First-principles data

RbAlPH (P63mc)
functional: DD-RSH-CAM
calculated lowest direct bandgap: 3.933 eV